When a free-standing (111) film of 2 cation layers cut from polar orthorhombic (Pca21) Hf0.5Zr0.5O2 (polar axis c, Hf and Zr in alternate planes, with 1 × (F⁻ added on the positive face and O replaced by F on the negative face) per 45 Å² cell) is calculated with r²SCAN+rVV10 (remark: not checked against measurements), the bulk-normalized polar displacement at the slab center (component along the bulk polarization) is 91 %, the absolute in-plane polar displacement of the cations with respect to the anions at mid-film is 0.204 angstrom and the out-of-plane cation displacement relative to the anions at the slab centre (towards the positive face) is 0.169 angstrom.
We ran r²SCAN+rVV10 on a freestanding (110)-oriented ZrO<sub>2</sub> thin film 8 cation layers thick, cut from the ferroelectric orthorhombic Pca2_1 phase (polarization axis c, -3% applied biaxial strain, adsorbate-free) (remark: not checked against measurements; it may have no barrier to the lower form; only metastable) and found that its bulk-normalized polar displacement at the slab center (component along the bulk polarization) is 67 %, its absolute in-plane polar displacement of the cations with respect to the anions at mid-film is 0.223 angstrom and its magnitude of the out-of-plane cation–anion polar displacement at the film center is 0.005 angstrom.
When a free-standing (011) film of 8 cation layers cut from polar orthorhombic (Pca21) HfO2 (polar axis c, with 4 H2O taken up on each face per 37 Å² cell) is calculated with r²SCAN+rVV10 (remark: not checked against measurements), the bulk-normalized polar displacement at the slab center (component along the bulk polarization) is 68 %, the absolute in-plane polar displacement of the cations with respect to the anions at mid-film is 0.203 angstrom and the out-of-plane cation displacement relative to the anions at the slab centre (towards the positive face) is 0.073 angstrom.
We ran r²SCAN+rVV10 on the 6-cation-layer free-standing (0001) slab of hexagonal wurtzite AlN (P63mc) ((2×2) cell, F⁻(ads) on the + face, H⁺(ads) on the − face, 2 of each per 33 Å²) (remark: not checked against measurements) and found that its bulk-normalized polar displacement at the slab center (component along the bulk polarization) is 80 %, its absolute in-plane polar displacement of the cations with respect to the anions at mid-film is 0.001 angstrom and its out-of-plane cation displacement relative to the anions at the slab centre (towards the positive face) is 0.470 angstrom.
We ran r²SCAN+rVV10 on a free-standing (11-20) film of 10 cation layers cut from wurtzite (P63mc) ZnO (with 1 × (O added as a peroxide) on each face per 29 Å² cell) (remark: not checked against measurements) and found that its bulk-normalized polar displacement at the slab center (component along the bulk polarization) is 100 %, its absolute in-plane polar displacement of the cations with respect to the anions at mid-film is 0.624 angstrom and its magnitude of the out-of-plane cation–anion polar displacement at the film center is 0.000 angstrom.